Calculated properties

hydrogen-passivated silicon (001) 2×1 surface at +1.5% strain parallel to the surface, neutral P atom on Si's site, A = 2.44 nm² per surface cell | r2SCAN+rVV10 | avg. P-host bond length (top atomic layer): 2.34 Å | mean P–host bond length with P one atomic layer below the topmost layer: 2.34 Å | mean length of the P atom's bonds to the host (in the third atomic layer (between the dimer rows)): 2.39 Å | mean length of the P atom's bonds to the host (in the third atomic layer (under a dimer row)): 2.32 Å | mean length of the P atom's bonds to the host (in the fourth atomic layer (between the dimer rows)): 2.38 Å | mean length of the P atom's bonds to the host (in the fourth atomic layer (under a dimer row)): 2.33 Å